With DFT-PBEsol, we obtain for the Sr3In2As4 (110) surface (C2/m) (12.1 Å film) an IP of 3.68 eV. Calculations on a (001) slab of MgAs2 (about 8 Å thick, with Bi for the outermost As) with optB88-vdW yield an IP of 4.27 eV.